DFT results

We ran DFT (r2SCAN) on a gallium atom occupying a platinum lattice site (GaPt) in PtAg3 (space group P-6m2, no. 187) (1 in 9) and found that its electronic DOS in a window of about ±0.4 eV centered on the Fermi energy is 0.322 states/eV per atom.

We ran mBEEF on a manganese atom occupying a scandium lattice site (MnSc) in MgSc2Si2 (space group P4/mbm, no. 127) (1 in 12) and found that its electronic DOS in a window of about ±0.4 eV centered on the Fermi energy is 0.371 states/eV per atom, its spin polarization near EF is 8.72 %, its total spin moment per cell is 3.792 Bohr magnetons and its max. atomic spin moment ms is 4.004 Bohr magnetons.